ωB97M-V without VV10//ωB97X-D3(BJ) run on gaseous AuI2, name: gold diiodide finished: permanent dipole moment (PDM) = 0.00 D
PBEsol + spin-orbit coupling + Boltzmann transport run on fcc Ir(111) with a single Ta adatom per supercell, periodic surface cell of 102 Å² (remark: the same calculation in r2SCAN missed its lab check) finished: drift-momentum loss fraction 1 − p on electron scattering (specular = 0) = 0.713, excess resistivity × film thickness per surface, thick-film limit = 4.45 μΩ cm nm, σ_d (diffuse scattering, per defect) = 22.4 Å², Δ(ρd) at 1 defect/nm², relative to the clean surface = 1.39 μΩ cm nm
rev-vdW-DF2 run on SiCl2CH3 adsorbed on the Si/Ti-terminated Ti5Si3(0001) surface (remark: the program warned about an electronic state) finished: shortest Si-Ti distance (adsorbate Si, surface Ti) = 2.56 angstrom, shortest Cl-Ti distance (adsorbate Cl, surface Ti) = 2.59 angstrom, longest C-H bond length in the adsorbate = 1.12 angstrom, d_C–Si of the adsorbed species = 1.89 angstrom, d_Si–Cl of the adsorbed species = 2.18 angstrom
RPBE//r2SCAN+rVV10 run on (110)-oriented W with a (2×1) superstructure of O in threefold hollows (one O per two surface W atoms), reaction Hf(NMe2)4 → C8H23HfN4* + H* (by C-H scission, on the surface's metal atoms; Hf(NMe2)4 = tetrakis(dimethylamido)hafnium), cell footprint 1.13 nm² (remark: r2SCAN+rVV10 missed its lab check on barriers) finished: E_TS relative to the separated reactants = 1.19 eV
ωB97M-V/SMD//B3LYP-D4 run on the aqueous cleavage of the In-O bond of In(OH)2(H2O)-OZn(OH)(H2O)2 (a cluster model of an oxide of In, Ga, Zn or Sn, such as IGZO or ITO) by acid hydrolysis with H3O⁺, 3 further explicit waters, etchant at 1 mol/L, hydrolysis (remark: this method missed its lab check; the metal has fewer neighbors than in many solids, so may react far more easily than its film; the metal may hold too few waters; ωB97M-V's barriers on metals are below measured ones; forms with a further bridge, which can be much lower, were left out) finished: gas-phase electronic energy term in the Gibbs free energy barrier ΔG‡ at 25 °C = 32.0 kJ/mol, continuum solvation contribution to ΔG‡ at 25 °C = 10.1 kJ/mol, zero-point energy contribution to the Gibbs free energy of activation at 25 °C = 2.2 kJ/mol, thermal contribution to the activation enthalpy (excluding zero-point energy) at 25 °C = -4.3 kJ/mol, −TΔS‡ at 25 °C = 8.7 kJ/mol
rev-vdW-DF2 run on solid Hf(C5Me5)(C9H13N2)(Me)2 (C9H13N2 has SMILES CC(C)(C)N=Cc1ccc[n-]1), 4 formula units per primitive cell of the P21/c molecular crystal finished: mass density = 1.642 g/cm³, lattice parameter (unique axis) = 8.310 angstrom
PBE0-D3(BJ)//ωB97X-D3(BJ) run on gas-phase dissociative ionization e⁻ + InMe2(SMe) → InMe(SMe) + CH3⁺ + 2 e⁻ (remark: not checked against measurements) finished: minimum energy thermochemically required for the reaction at 0 K = 12.55 eV
transition-state theory on rev-vdW-DF2//r2SCAN+rVV10 run on bare GaAs(001)-β2(2×4), reaction AsH3(g) → AsH2* + H* (dissociative adsorption) at the two atoms of one dimer (bare As and bare As), for a top dimer in a 2.55 nm² periodic cell (remark: r2SCAN+rVV10 missed its lab check on barriers; a higher saddle may lie on the way; the adsorbed state is at another site) finished: log k (base 10, s⁻¹) referenced to the adsorbed state, T = 400 °C = -1.1, log k (base 10, s⁻¹) referenced to the adsorbed state, T = 550 °C = 1.5, log k (base 10, s⁻¹) referenced to the adsorbed state, T = 700 °C = 3.4
r2SCAN meta-GGA run on S on the Ni site at the Σ11 (113)[1-10] symmetric tilt grain boundary in fluorite NiSi2, most open Ni substitutional site, solute coverage 1/0.72 nm⁻² (remark: not checked against measurements) finished: E_seg vs. substitutional solute in bulk NiSi2 (E_seg < 0: segregation favored) = -1.54 eV
ωB97M-V//ωB97X-D3(BJ) run on the gas-phase dissociation RuF6⁻ → RuF5 + F⁻ (remark: not checked against measurements; far from the other functionals) finished: dissociation energy at 0 K = 5.18 eV
r2SCAN + Boltzmann transport with a constant relaxation time run on Zn3Au6Sr2 in No. 167, crystal structure from r2SCAN (remark: this method missed its lab check on Hall coefficients for a constant mean free path; the mean Hall coefficient's sign depends on the scattering that is assumed) finished: low-field Hall coefficient R_0 for H ∥ a at T = 295 K = -1.02 ×10⁻¹⁰ m³/C, initial slope dρ_H/dB of the ordinary Hall resistivity at 295 K for B ∥ c (negative if electron-like) = 2.82 ×10⁻¹⁰ m³/C, 295 K ordinary Hall coeff. (low field, avg. over directions, − for electrons, + for holes) = 0.259 ×10⁻¹⁰ m³/C
PBE0-D3(BJ) on r2SCAN+rVV10 geometries run on phosphosilicate glass with one P to eight Si (modelled as Si32P4O74), reaction P=O + HF → P(F)-OH of one molecule with one P=O bond, at one 1.46 Å bond picked as typical, with the attacked P bonded to 4 O, and the double bond's O to 1 P (remark: the glass is a bond-switching model) finished: computed HOMO–LUMO gap at Γ of the initial molecule-free cell = 7.85 eV, computed band gap E_g of the simulation cell (Γ point, pre-reactive complex) = 7.86 eV, computed gamma-point energy gap of the simulation cell at the TS geometry = 7.87 eV, computed E_g (supercell, Γ, product state) = 7.84 eV
PBE0-D3(BJ) run on gaseous W(CO)5(OH2) finished: shortest center-to-ligand W-C distance = 1.955 angstrom, longest W–C coordination distance at the W center = 2.041 angstrom, distance from the central W to the ligand O atom = 2.340 angstrom, IAO net atomic charge on the central tungsten atom = 0.24 e, net Bader charge on the W center = 1.54 e
RPBE//rev-vdW-DF2 run on cyclopentadienyl on IrAl(110) with mixed Al–Ir termination, 1.02 nm² of surface per periodic cell (remark: not checked against measurements; lies above a mixture of thinner and denser layers in rev-vdW-DF2) finished: integral formation energy per adsorbate at 2.9 nm⁻², CH4(g)/H2(g) references = 6.80 eV
HSE06 ΔSCF on r2SCAN+rVV10 geometries run on hydroxylated α-Al2O3(0001), with 15.3 bridging OH per nm², N atom (in a molecule with no bond to the surface; bonded to 2 H and C; accepting an H bond from O) of intact adsorbed aniline, coverage 0.73 per nm² (remark: not checked against measurements) finished: shift in nitrogen 1s binding energy from that of nitrogen bonded to 2 H and C in gaseous aniline = -0.51 eV
r2SCAN meta-GGA run on a-In–Ga–Zn–O with cation ratio In:Ga:Zn = 3:1:2, Ga atom (bonded to 4 O; 2.49 Å from the defect) at an O vacancy holding two H (charge +2; as one H on metal and a hydroxyl; the missing O was bonded to 2 In, 1 Ga and 1 Zn; nearest metals In at 2.0 Å, In at 2.2 Å, Ga at 2.2 Å, Zn at 2.9 Å and Ga at 3.4 Å) (remark: not checked against measurements; a learned potential made the glass; without the cell's charged background, about 0.2 eV higher per unit of positive charge; with the core hole its sign may differ) finished: Ga 1s BE shift (initial state only) vs. mean Ga BE of the defect-free film = 0.43 eV, initial-state ΔBE(Ga 1s) vs. the same atom without the defect = 0.30 eV
ωB97M-V//ωB97X-D3(BJ) run on the gas-phase dissociation SiMe2Cl → SiMeCl + CH3 (remark: not checked against measurements) finished: D_0 = 2.28 eV
rev-vdW-DF2 run on CH3NC(CH3)O/Ru(0001) adsorption system (remark: this method missed its lab check) finished: E_f (vs. CH4(g), NH3(g), H2O(g), H2(g)) = 1.73 eV
B2GP-PLYP-D3(BJ)//ωB97X-D3(BJ) run on gas-phase dissociative electron attachment e⁻ + AlMe(OEt) → Al(OEt) + CH3⁻ (remark: not checked against measurements) finished: minimum energy thermochemically required for the reaction at 0 K = 1.39 eV
PBEsol on HSE06 geometries run on 4H-silicon carbide, As dopant on a Si site neighboring a C vacancy, 4H polytype, charge 0, spin 1/2, on the hexagonal site of Si and the quasi-cubic site of C, about Cs symmetry, nucleus: Si with 3 C at 1.87 to 1.98 Å, 3.04 Å from the atom with the most spin, mean of 2 alike finished: site spin magnetisation (Voronoi-cell integration) = 0.078 electrons
HSE06 hybrid DFT run on diamond cubic silicon, Al–vacancy pair, charge 0, spin 1/2, about C2h symmetry, nucleus: Si with 4 Si at 2.35 to 2.36 Å, 3.96 Å from the atom with the most spin, mean of 4 alike (remark: sensitive to the k-mesh; the isotropic part lacks core polarization) finished: smallest-magnitude principal value of the ²⁹Si hyperfine tensor = -4.95 MHz, ²⁹Si principal hyperfine coupling constant (intermediate in magnitude) = -5.24 MHz, silicon-29 hyperfine interaction along the principal axis of strongest coupling = -14.1 MHz
r2SCAN on r2SCAN+rVV10 geometries run on clean Cu(111) surface, Si atom (in C3H7Cl2Si; bonded to C and 2 Cl, and to 2 Cu of the surface) of reacted Si(nPr)Cl3 (split into C3H7Cl2Si (on Cu) and Cl (on Cu)), coverage 1.14 × 10¹⁴ cm⁻² (remark: other products may be lower) finished: Si Bader charge (ground state) = 1.97 e, net Bader charge of the core-ionized silicon atom, core-hole charge included = 1.17 e, increase in the adsorbate's Bader electron population with the core hole (an overestimate of the charge transfer) = 0.96
DFT-LDA run on polar orthorhombic (Pca21) HfO2 with Sc on 6.25% of the cation sites and compensating vacancies on 1.56% of the O sites, stress-free, one quasi-random Hf30Sc2O63 cell, uniform polarization reversal through the tetragonal structure (remark: not checked against measurements) finished: polarization switching barrier = 59.3 meV per formula unit, energy difference between the reversed and initial states at fixed dopant positions = 5.2 meV per formula unit, P_s along c (ΔP/2) = 53.0 μC/cm²
HSE06 ΔSCF on r2SCAN+rVV10 geometries run on bare (-111) surface of monoclinic HfO2, C atom (bonded to 3 H and C; 2.2 Å above the adsorbate-free surface's top heavy atom; one of 2 alike) of intact adsorbed GaEt3, coverage 0.76 × 10¹⁴ cm⁻² (remark: not checked against measurements) finished: C 1s chemical shift ΔE_b against C with 3 H and one C as neighbours in triethylgallium vapour = -1.06 eV